{"formula": "amorphous InGaZnO4 of low density (5.24 g/cm³)", "case": "O atom (bonded to 2 Ga and 1 Zn; 2.63 Å from the defect) at an O vacancy holding one H (charge -1; as H on metal; the missing O was bonded to 2 Ga and 1 Zn; nearest metals Ga at 1.8 Å, Ga at 1.9 Å, Zn at 2.4 Å, Zn at 3.1 Å and Zn at 3.3 Å)", "xc": "DFT (r2SCAN)", "remark": "not checked against measurements; a learned potential made the glass; metals trap two of the electrons, and in HSE06 such forms are almost never as stable as charge +1; without the cell's charged background, about 0.2 eV higher per unit of positive charge; with the core hole its sign may differ", "O 1s binding energy shift without final-state effects, relative to the O average in the defect-free film [eV]": 0.36, "O 1s binding energy shift in the initial-state approximation, relative to the same atom without the defect [eV]": 0.47}